Crystal; System; Method; Remark; Result
MoBr4 on Mo(110) with 10.7 preadsorbed CO per nm²; slab cell with a surface area of 1.12 nm²; RPBE//rev-vdW-DF2; "the same calculation in rev-vdW-DF2 missed its lab check on clean surfaces; it may split as it lands; a ligand has nearly left the adsorbed molecule"; adsorbate binding energy (negative = attractive) 0.73 eV
N_O near the SiO2/Si3N4 interface; a-SiO2 side, 1.4 Å from interface 2, site with 2 Si nearest neighbors; TASK; "one site in one model; the same calculation in HSE06 missed its lab check"; ε(0/-1) − E_VBM, a-Si3N4 0.66 eV
4H-SiC; (Sc_Si + P_C) complex, 4H polytype, charge +1, spin 1/2, on the quasi-cubic site of C and the quasi-cubic site of Si, about Cs symmetry, nucleus: Sc with 4 C at 2.07 to 2.37 Å and 1 P at 2.43 Å, part of the defect, 2.14 Å from the atom with the most spin; DD-PBE0 on HSE06 geometries; transition-metal guests' couplings missed their lab check; "scandium-45 isotropic hyperfine constant 26.2 MHz; (A_∥ − a_iso)/2 for the ⁴⁵Sc nucleus 31.0 MHz"
a-SiO2 terminated by OH at an areal density of 4.1 nm⁻²; "band of the rock of CH2 bonded to C and Si (mixed with the rock of CH2 bonded to two C; one mode per cell) at the reacting site after the step O-H* + O-Si(nPr)Cl2* → (O)2Si(nPr)Cl* + HCl (earlier: Si(nPr)Cl3 binds at O-H and loses Cl as HCl), 1.5 nm² per periodic cell"; rev-vdW-DF2; "such values missed their lab check in r2SCAN+rVV10; one small patch, and a learned potential made the glass; the product may have lower forms; less sure, as it couples to atoms that were held"; harmonic frequency ω 658 1/cm
m-HfO2; As_O center, O site with CN = 3, charge q = +1, As off-site after optimization, akin to a close interstitial–vacancy pair, carrier scattering excluded, defect conc. 1E20/cm³, directional avg.; PBEsol (partly with r2SCAN force constants) + T-matrix and Boltzmann transport; "the same calculation in r2SCAN missed its lab check on dopants that give free carriers; the defect's scattering is probably a little low; the host's anharmonic force constants fit less well than usual"; "κ_L (300 K, boundary MFP 20 nm) 4.27 W/m-K; κ_L (300 K, boundary MFP 100 nm) 5.98 W/m-K; κ_L (300 K, boundary MFP 1000 nm) 7.95 W/m-K"
fivefold-coordinated site on GaF3(01-12); reaction Ga(NH2)* + 2 F* → Ga vacancy + GaF2(NH2)(g) at a top Ga atom (originally bonded to 5 F), 2.01 nm² slab cell; ωB97M-V//r2SCAN+rVV10; not checked against measurements; desorption energy of the etching product 5.19 eV
bare (010) surface of NiSi (space group Pnma, b < a and b < c); C atom (bonded to 3 H and B, and to Ni of the surface) of intact adsorbed BMe3, surface concentration Γ = 0.89 nm⁻²; RPBE ΔSCF on r2SCAN+rVV10 geometries; "its lab check passed, but had no case like this; the thin slab distorts; the surface is metastable, as it has a lower form"; C 1s binding energy (referenced to the Fermi level, calibrated to one measured line) 284.09 eV
Ru(10-10) at a terrace loading of 1.1 Cl/nm²; etch step *RuO2 + *Cl → RuO2Cl(g) (the Ru is an adatom, and takes Cl from the terrace), 0.92 nm² slab cell; transition-state theory on r2SCAN+rVV10; "not checked against measurements; its electronic state is in doubt; r2SCAN+rVV10's magnetism here may be an artefact; the products lie above the transition state"; "base-10 logarithm of the rate constant over the barrier, in s⁻¹, at 25 °C 3.7; base-10 logarithm of the rate constant over the barrier, in s⁻¹, at 250 °C 7.6; base-10 logarithm of the rate constant over the barrier, in s⁻¹, at 600 °C 9.6"
bare Ag(111) substrate; ordered monolayer of the alkyne C8H6 (R-C≡CH → RCC* + ½ H2, R = phenyl), surface density 3.47 molecules per nm², 1 in each cell; rev-vdW-DF2; this kind of calculation missed its lab check; monolayer height, measured from the uncoated surface's highest atom to the molecules' highest atom with H omitted 6.0 Å
Ge(100)-(2×1), with one H on each dimer atom, after replacing 6.3 H per nm² by F; 1.28 nm² cell; r2SCAN+rVV10; -; "mean Bader charge per added fluorine atom bonded to 1 Ge -0.69 e; average F-Ge distance for added F with 1 bonded Ge neighbors 1.733 Å"
gas-phase dissociative ionization e⁻ + As(NH2)(NHtBu)2 → As(NH2)(NHtBu) + NHtBu⁺ (rearranged) + 2 e⁻; -; B2GP-PLYP-D3(BJ)//ωB97X-D3(BJ); not checked against measurements; thermodynamic energy threshold E_thr at 0 K 7.67 eV
GaP; (Te_P + Si_Ga) complex, charge +1, spin 1/2, about C3v symmetry, nucleus: P with 1 Si at 2.24 Å and 3 Ga at 2.37 to 2.39 Å, 2.24 Å from the atom with the most spin, mean of 3 alike; HSE06; this charge is never the stable one; "spin density integrated over the atom's Voronoi cell 0.044 electrons; s-orbital spin population in the atom's PAW sphere 0.009 electrons; net p-electron spin within the atom's projector augmented-wave sphere 0.006 electrons; d-orbital spin population in the atom's PAW sphere 0.007 electrons"
ZrSSe (Se-Zr-S from the bottom) on ZrSe2 bilayer sliding from AbC AcB to AbC BaC stacking; stacking notation starts at the bottom, capitals mark anions, common in-plane lattice imposed on the layers; r2SCAN+rVV10; not checked against measurements; "a 3.761 Å; in-plane strain ε_xx = ε_yy of the ZrSe2 layer -0.80 %; biaxial strain ε of the ZrSSe layer (Se-Zr-S from the bottom) 0.75 %; magnitude of the vacuum-level difference across a freestanding ZrSSe layer on this lattice 0.086 V; change in the electrostatic potential rise from the vacuum below to the vacuum above -137.5 mV; 2D ferroelectric polarization (half the magnitude of the out-of-plane dipole change per area on switching) 0.609 pC/m"
gas-phase dissociative ionization e⁻ + Ir(allyl)(CO)2 → Ir(allyl)(CO)⁺ + CO + 2 e⁻; -; CCSD(T)//ωB97X-D3(BJ); not checked against measurements; thermodynamic energy threshold E_thr at 0 K 10.00 eV
a-InGaZnO (In:Ga:Zn = 3:1:1); "O atom (neighbours Ga at 1.94 Å (which has 4 O), Zn at 2.06 Å (4 O), In at 2.20 Å (5 O), In at 2.40 Å (5 O); 2.63 Å from the defect) at an O vacancy (charge +2; the missing O was bonded to 3 In; nearest metals In at 2.2 Å, In at 2.5 Å, In at 3.1 Å, Ga at 3.5 Å and In at 3.5 Å)"; LAK on r2SCAN geometries; "such values missed their lab check; a learned potential made the glass; the sign means little, as η is near 1"; "C_Q(¹⁷O) 3.18 MHz; quadrupole asymmetry parameter η 0.98"
the first transition state in the aqueous cleavage of the Si-O bond of Si(OH)2F-OSi(OH)3 (a cluster model of SiO2) by HF2⁻; "1 further explicit water, etchant at 1 mol/L, associative path; at this point: Si-F forms"; B3LYP-D4/C-PCM; -; "silicon–oxygen separation along the bond to the leaving group 1.625 Å; magnitude of the imaginary vibrational frequency 178 1/cm; Si···F distance for the bond being formed 2.204 Å; angle between the forming bond and the leaving-group bond 85 degrees"